First-principles data

Q: What does r2SCAN meta-GGA give for Pt2CuAl (No. 225)?
A: The E_f is -0.7 eV per atom.

Task: estimate the B1WC result for wurtzite CdSe (P63mc) (+1% biaxial strain in the (10-10) plane).
Answer: computed E_g (direct) 1.378 eV
When unstrained CdSe (wurtzite, P63mc) is measured, the band gap is 1.73 eV.

Task: estimate the MACE-MPA-0+D3(BJ) (machine-learned potential) result for SrPbSb2O4Cl2 (No. 38) (remark: without LO-TO splitting).
Answer: highest optical phonon frequency at Γ 577 cm^-1

Q: What does DFT (PBEsol) give for NbW3 (No. 123)?
A: The bulk elastic modulus is 289 GPa.

Q: What does r²SCAN+D4 give for ZnO2 (No. 205) (+0.5% (110) biaxial strain)?
A: The static k value is 10.

Q: What does revTPSS give for SrCaO2 (No. 166)?
A: The average volume per atom is 16 Å3/atom.

Task: estimate the HSE06 hybrid DFT result for PbSc2RuO6 (No. 146) (+2% biaxial strain in (0001), no Poisson relaxation).
Answer: maximum local spin moment 1.354 μ_B, elastic strain energy 11.63 meV/atom and mean biaxial stress (tension positive) 7.059 GPa

Task: estimate the HSE12+SOC result for LuTaS4 (C2/c) (+1% uniaxial strain along [001]) (remark: without LO-TO splitting).
Answer: highest optical phonon frequency at Γ 448 cm^-1

Q: What does r2SCAN meta-GGA give for InGaAl2N4 (No. 12) (P = 5 GPa)?
A: The length of lattice vector a is 9.951 Å, the lattice constant b is 2.979 Å, the cell length c is 5.196 Å, the crystallographic density D_x is 6.447 g/cc, the average nearest-neighbor distance ⟨d_NN⟩ is 2.043 Å and the smallest first-neighbour distance of gallium is 2.135 Å.

Q: What does r²SCAN+D3(BJ) give for MgAg2GeS4 (No. 121)?
A: The E_f is -0.7 eV per atom.

Task: estimate the MS0 result for TaMn2Ga (No. 123) (remark: doubtful: it relaxed to a cell whose proportions differ from the given one's by over 8%).
Answer: total magnetic moment per atom 0.5 Bohr magnetons per atom

Q: What does HSE06 hybrid DFT give for VCo3Te4 (No. 215)?
A: The average volume per atom is 21 Å3/atom.